DFT results

With PET-MAD-S 1.6 (machine-learned potential), we obtain for In3GaAs2Sb2 (Cm) a formation energy of -0.30 eV/atom.
Calculations on a neutral Ru vacancy in LaAlRu (Imma) (under +2.25% of biaxial strain in the (001) plane (on the ordered crystal's own axes), 24-atom cell, from the pure elements) with revPBE (remark: doubtful: it includes the strain energy of another functional's geometry) yield a formation energy of 0.96 eV.